Calculated properties

Crystal, Symmetry, System, Theory, Remark, Formation enthalpy [eV]
ZrTa5C6, P-3m1, "V_Ta^{×} defect (site 1 of 3), 36-atom supercell, referenced to the pure elements", MACE-MPA-0 (machine-learned potential), -, 4.06
ordered In0.25Ga0.75Se0.75S0.25, P3m1, "In_i^{×} defect, 32-atom supercell, referenced to the pure elements", vdW-DF2, doubtful: it includes the strain energy of another functional's geometry, 2.98
TaZrS4, P2/m, "Ta_Zr^{×} defect, 24-atom supercell, referenced to the pure elements", PET-MAD-S 1.6 (machine-learned potential), doubtful: it includes the strain energy of another functional's geometry, 1.78
kyawthuite (BiSbO4), -, "Bi_Sb^{×} defect, 36-atom supercell, referenced to the pure elements", PBEsol, -, 2.47
ordered Sn0.125Ge0.75Si0.125, P3m1, "Ge_Sn^{×} defect, 32-atom supercell, referenced to the pure elements", PBE, doubtful: it includes the strain energy of another functional's geometry, -0.63
Ta6C2N, P312, "neutral Ta vacancy, 27-atom cell, from the pure elements", PBE, -, 4.11
ordered Hf0.75Zr0.25N, P4/mmm, "Zr_Hf^{×} defect (site 2 of 2), 32-atom supercell, referenced to the pure elements", r2SCAN, doubtful: two programs disagree under PBEsol, -0.02
NbMoN2, P3m1, "V_N^{×} defect (site 1 of 4), 32-atom supercell, referenced to the pure elements", PBE, -, 1.56
TiSn2Se6, P-3m1, "neutral Sn-on-Ti antisite, 36-atom cell, from the pure elements", PET-OMat-S+D3(BJ) (machine-learned potential), -, 2.10
ordered CdS0.6Se0.4, R3m, "V_S^{×} defect (site 1 of 3), 30-atom supercell, referenced to the pure elements", MACE-MPA-0 (machine-learned potential), -, 2.62
rock-salt ScN, Fm-3m, "neutral H interstitial, 32-atom cell, Sc-rich", revTPSS, doubtful: it includes the strain energy of another functional's geometry, 1.19
TiSiC2, R3m, "V_Ti^{×} defect, 28-atom supercell, referenced to the pure elements", RPBE, doubtful: it includes the strain energy of another functional's geometry, 7.11